{"compound": "trigonal V2Nb3C2N3", "space_group": "P3m1, #156", "system": "neutral vanadium vacancy (Vac_V) (next to 3 C and 3 N), 40-atom cell, chemical potentials of the pure elements", "method": "r²SCAN+SOC", "remark": "doubtful: it includes the strain energy of another functional's geometry", "E_f [eV]": 4.19}